Computed values

MgNiP [P63/mmc] by DFT-PBEsol -> average DOS within approximately ±0.4 eV of the Fermi level 0.472 states/eV per atom
SrNiSi [#198], (001) slab, film thickness 9.4 Å by DFT (r2SCAN) -> work function 3.12 eV
CuGeAsSe [R3m], neutral Cu-on-As antisite, 28-atom cell, from the pure elements by PET-OMat-S (machine-learned potential) -> energy of formation 1.02 eV
Ca3GaO [Pm-3m] by DFT (r2SCAN) -> unit-cell parameter a 4.770 Å